First-principles data

[r²SCAN+rVV10] GeO12Sn5 (space group Pmmm): mass that the first step gives off as O2 = 3.7 %
[r²SCAN+U] Sn4W4O17 (space group P1): mass that the first step gives off as O2 = 1.3 %
[r2SCAN] Ba4O19Pt6 (space group I23): mass that the first step gives off as O2 = 1.7 %
[r²SCAN+U] Ba2CoO6Sb (space group Amm2): mass that the first step gives off as O2 = 1.0 %
[r²SCAN+U] Sr2FeTiO6 (space group P4/mmm): mass that the first step gives off as O2 = 1.4 %
[r2SCAN] CuO4Pa (space group I4/mcm): mass that the first step gives off as O2 = 1.3 %
[r2SCAN] Cu2NaO12Ta4 (space group Immm), species: O2, start: crystal: mass that the first step gives off as O2 = 2.3 %
[r2SCAN] Ir8K24O33 (space group Cmm2): mass that the first step gives off as O2 = 0.5 %